Calculated properties

Calculations on CH3OH(ads) on Rh(100) with rev-vdW-DF2 yield a shortest O-Rh distance (adsorbate O, surface Rh) of 2.24 Å, an intra-adsorbate C–H bond length of 1.10 Å, an intra-adsorbate C–O bond length of 1.45 Å and an intra-adsorbate O–H bond length of 0.98 Å.